Computed values

Zn2Au2Sr [P4/nmm]; PBEsol+D3(BJ); volume: 20.0 Å³ per atom
SnCuPd2 [P4/mmm]; hybrid DFT (HSE06); volume: 15.4 Å³ per atom
Mo3Ba2O8 [C2/m]; DFT (r2SCAN); volume: 15.7 Å³ per atom
CoErC [P42/mmc], +1.6% [100] uniaxial strain; DFT (r2SCAN) (remark: doubtful: the cells may be in different spin or electronic states, so their differences needn't come from the stated change); volume: 14.8 Å³ per atom